Simulation summary

Q: What does MN12-SX give for CO2 (I-4m2)?
A: The calculated energy band gap is 10.69 eV.

Task: estimate the HSE06 result for GaAgY4 (P4/mmm).
Answer: calculated energy band gap 0.00 eV